| crystal | space group | theory | density of states at the Fermi level [per eV per atom] |
|---|---|---|---|
| GdPdCd | P-62m | r²SCAN | 0.60 |
| YMoFe11 | Imm2 | r²SCAN | 0.65 |
| Fe3PdPt12 | P4/mmm | r²SCAN | 0.69 |
| Ti3Pd2In3 | P-62m | r²SCAN | 0.44 |
| Y4ScIn2 | R-3m | r²SCAN | 0.80 |
| delafossite EuCuO2 | - | r2SCAN+U | 0.12 |
| Ti8CoAg3 | P4/mmm | r²SCAN | 0.53 |
| Fe6Pd5Pt | Immm | r²SCAN | 0.61 |
| Sr2Mg5Zn12 | R-3m | r²SCAN | 0.33 |
| SrPt6P2 | Pa-3 | r²SCAN | 0.36 |
| Y2CSb | P63/mmc | r²SCAN | 0.28 |
| BaAg3Ga2 | C2/m | r²SCAN | 0.49 |
| La6Ga2N | C2/m | r²SCAN | 0.59 |
| Sr6Zn5Ga | Cmmm | r²SCAN | 0.66 |
| Co4Ni15Zn | P4/mmm | r²SCAN | 0.91 |
| LaCu2GaP | I4mm | r²SCAN | 0.27 |